r²SCAN ΔSCF run on amorphous In-Ga-Zn oxide (In:Ga:Zn = 2:1:1), In atom (with a share of the trapped electrons; neighbours O at 2.15, 2.18, 2.19, 2.22 and 2.33 Å; nearest metal Ga at 3.06 Å; 2.11 Å from the defect) at an O vacancy (charge 0; the missing O was bonded to 2 In and 2 Zn; nearest metals Zn at 1.6 Å, Zn at 1.9 Å, In at 2.1 Å, In at 2.5 Å and Ga at 3.4 Å) (remark: not checked against measurements; a learned potential made the glass) finished: core-level In 3d binding-energy shift (relative to its element's mean in the defect-free film) = -0.23 eV
ωB97M-V//r²SCAN+rVV10 run on amorphous HfO₂ (6.7 F nm⁻²), reaction HfH3* + F* + SiH4(g) → HfH4* + SiH3F(g) at a top Hf atom (originally bonded to 5 F and 1 O), cell area 1.19 nm² (remark: not checked against measurements; one patch of a glass that a learned potential made; the surface is metastable, as it has a lower form) finished: reaction energy of the ligand's uptake = 1.03 eV
harmonic transition-state theory on optB88-vdW//rev-vdW-DF2 run on decomposition of CH₃CCH* to CH₃CC* + H* on the Al/Ni termination of NiAl(110) in the presence of preadsorbed aluminum (12.8 atoms/nm²), A = 0.94 nm² (remark: the same calculation in rev-vdW-DF2 missed its lab check on clean surfaces' barriers) finished: log10 of the forward rate constant in s⁻¹ (200 °C) = -4.9, log10 of the forward rate constant in s⁻¹ (300 °C) = -1.8, log10 of the forward rate constant in s⁻¹ (400 °C) = 0.3, log10 of the backward rate constant in s⁻¹ (300 °C, per site at unit coverages) = 3.6, log10 of the reaction probability per collision from the gas (300 °C) = -3.2
r²SCAN+rVV10 run on Si0.5Ge0.5(100)-(2×1), with one Cl on each dimer atom, etch step (*Ge)2SiCl2 + HCl(g) → (*Ge)SiCl3 + *GeH (HCl breaking the Si-Ge back bond; once the site has reacted with 1 HCl), at the Si that starts bonded to Cl at 2.05, Cl at 2.07, Ge at 2.40 and Ge at 2.41 Å, whose 2.41 Å bond breaks, 1.22 nm² cell (remark: includes the strain of a crowded layer; its k-points omit Γ, so the gap may be too wide; one random arrangement of the alloy) finished: highest occupied level of the slab (before the step, relative to vacuum) = -6.29 eV, lowest unoccupied level of the slab (before the step, relative to vacuum) = -4.81 eV
r²SCAN+rVV10 run on wurtzite-type AlN with boron on 16.7% of the cation sites, segregated to every second (0001) plane, stress: 0, cell: Al₄₀B₈N₄₈, polarization switching: homogeneous, path: via layered hexagonal finished: spontaneous polarization (half the charge switched along c) = 144.6 μC/cm², mean travel of the anions relative to the cations = 1.174 Å, effective charge of an anion over its travel = -2.98 e
r²SCAN + Boltzmann transport run on bcc Mo(211) with 8.2 N atoms per nm², deposited at random and annealed, mean of 2 samples, 146 Å² surface cell (remark: this method missed its lab check) finished: diffuseness 1 - p of electron scattering (share of drift momentum lost, 0 if specular) = 0.756, added resistivity times thickness per surface of a thick film (averaged over current directions) = 8.68 μΩ cm nm, added resistivity times thickness per surface of a thick film (current along [1-1-1]) = 7.66 μΩ cm nm, added resistivity times thickness per surface of a thick film (current along [01-1]) = 9.69 μΩ cm nm
PBE0-D3(BJ)//ωB97X-D3(BJ) run on gas-phase dissociative ionization e⁻ + ZrMeCl2 → ZrMeCl + Cl⁺ + 2 e⁻ (remark: not checked against measurements; a ground state's spin is unsure) finished: thermochemical threshold energy at 0 K = 18.29 eV
PBE0-D3(BJ)//ωB97X-D3(BJ) run on the gas-phase ion-pair formation e⁻ + SnH(OMe)2 → Sn(OMe)2⁺ (rearranged) + H⁻ + e⁻ (remark: not checked against measurements) finished: thermochemical threshold energy at 0 K = 8.58 eV
CCSD(T)//ωB97X-D3(BJ) run on electron-induced loss of a singly charged chlorine cation from gas-phase TiCl₃(OSiH₃) leaving neutral TiCl₂(OSiH₃) and 2 free electrons (remark: not checked against measurements; some of this molecule's thresholds have a large triples correction) finished: thermochemical threshold energy at 0 K = 16.97 eV
LAK on r²SCAN geometries run on In₂O₃ in the amorphous state, In atom (bonded to 5 O; 3.96 Å from the defect) (the higher in coupling of 2 such) at an O vacancy (charge 0; the missing O was bonded to 3 In; nearest metals In at 1.9 Å, In at 2.4 Å, In at 3.1 Å, In at 3.7 Å and In at 3.8 Å) (remark: such values missed their lab check, which had only other elements; a learned potential made the glass; the structure isn't a minimum in HSE06; it may ionize in a larger cell; includes a lasting rearrangement of the glass) finished: quadrupole coupling C_Q of ¹¹⁵In = 282 MHz
ωB97X-D3(BJ) run on gaseous GeCl2(NEtMe)⁺, singlet, cation of: dichloro(ethylmethylamido)germanium (remark: the ion is at best metastable) finished: Ge-Cl distance (center to ligand) = 2.055 Å, Ge-N distance = 1.728 Å, Cl-Ge-Cl angle = 118 degrees, Cl-Ge-N angle = 121 degrees
r2SCAN run on wurtzite zinc(II) oxide (space group P6₃mc), lithium in an interstitial position, ground-state configuration along the migration path (remark: a rival form or path lies close; not checked against measurements) finished: relaxation volume (charge +1, Fermi level at the valence band top) = 6.4 Å³, relaxation volume (charge +1, Fermi level at the conduction band bottom) = 8.0 Å³